Simulation summary

Compound; Symmetry; Case; Functional; Remark; Result
Ti2PdS6; P-1, No. 2; two-dimensional structure, 3-layer stack; HSE12; -; calculated energy band gap 1.40 eV
MgLaSn; P6_3/mmc, No. 194; As incorporated on the Sn sublattice, substitution level 1/12; SG4; -; N(E) within ~0.4 eV of EF 0.371 states/eV per atom
(110)-oriented MnFe3Ni surface; I4mm, No. 107; 3.9 Å thin film; r2SCAN; doubtful; γ_surf 2.01 J/m^2
LaAl3Ge2; P63/mmc; Si substituting for Al (7-fold site), 1 in 18; PBEsol; -; N(E) within ~0.4 eV of EF 0.458 states/eV per atom
Sb6Se4Te5; C2/m, No. 12; two-dimensional structure, 2-layer stack; r2SCAN+D3(BJ); -; "⟨dNN⟩ 2.881 angstrom; distance between the outermost atomic planes 17.71 angstrom; mean interlayer distance 10.24 angstrom"
MoRu3Ni2; Amm2, No. 38; -; PET-OMat-S (machine-learned potential); without LO-TO splitting; ω_max(Γ) 245 1/cm
Co2AuS4; I4_1/amd, No. 141; -; PBEsol; -; "unit-cell edge length a 6.759 angstrom; unit-cell edge length c 9.561 angstrom"
Ta4VMo; -; thin (110)-oriented layer, ~9 Å thick, outermost V replaced by Ti; TM; -; N(E) within ~0.2 eV of EF 1.162 states/eV per atom
MoAlSb; -; thin (100)-oriented layer, thickness t ≈ 9 Å; PBEsol; -; "unit-cell edge length a 3.434 angstrom; b 8.579 angstrom; ⟨dNN⟩ 2.730 angstrom; distance between the outermost atomic planes 6.995 angstrom"
D019 WIr3; -; Pt incorporated on the Ir sublattice, substitution level 1/18; r2SCAN+SOC; doubtful: it includes the strain energy of another functional's geometry; substitution energy E_sub 0.45 eV
Ge2PtS2Te2; -; neutral Pt-site vacancy in a sheet, 35-atom supercell, referenced to the pure elements; HSE06; -; defect formation enthalpy ΔHf 2.99 eV
Cs2TcBr4I2; I4/mmm, No. 139; neutral Cs-site vacancy, 36-atom supercell, referenced to the pure elements; r2SCAN; doubtful: a missing or small moment may come from starting with too little spin, or none; defect formation enthalpy ΔHf 4.10 eV
(110)-oriented Nb5Mn4Ru surface; P4/mmm, No. 123; 6.5 Å thin film; r2SCAN; doubtful; γ_surf 2.24 J/m^2
La2AgBi; P4/mmm, No. 123; Cd incorporated on the Ag sublattice, substitution level 1/8; PBEsol; -; N(E) within ~0.4 eV of EF 0.879 states/eV per atom
(100)-oriented CaMnOS surface; Cmc2_1, No. 36; 3.7 Å thin film; r2SCAN; not the ground state; magnetic moment per atom 1.25 μB/atom
Ag4ZnIn2; C2/m, No. 12; -; PBEsol; -; calculated energy band gap 0.00 eV
(10-10)-oriented InGa3Al2N6 surface; P31m, No. 157; 4.8 Å thin film; N12-SX; -; calculated smallest direct gap 2.699 eV
V; Im-3m, No. 229; substitutional Pb dopant, substitution level 1/54; r2SCAN+rVV10; -; N(E) within ~0.4 eV of EF 1.442 states/eV per atom
K3Cu2O4; Cmcm, No. 63; neutral K-site vacancy (6-fold site), 36-site supercell; PBEsol; -; "N(E) within ~0.4 eV of EF 0.339 states/eV per atom; degree of spin polarisation around EF 36.60 %; net spin magnetization integrated over the cell 2.973 μB; largest on-site spin moment 0.325 μB"
V6IrGe; Pm-3, No. 200; -; rev-vdW-DF2; -; N(E) within ~0.4 eV of EF 1.038 states/eV per atom
Fe3Ni8; C2/m; -; HSE12s; doubtful: the run may have ended in a false, metastable or unconverged electronic or spin state; magnetic moment per atom 1.51 μB/atom
ScOF; Fddd, No. 70; Mg incorporated on the Sc sublattice, substitution level 1/8; HSE06; -; "calculated maximum gap around the Fermi energy 5.728 eV; calculated electronic gap between occupied and empty levels 0.000 eV; net spin magnetization integrated over the cell 1 μB; largest on-site spin moment 0.210 μB"
Zr4S5SeTe2; Pm; sheet, 1 layer; r2SCAN+D3(BJ); -; E_vac − E_CBM 5.08 eV
Ag2InGaGeO6; C2, No. 5; -; TASK; -; me* 0.40 m₀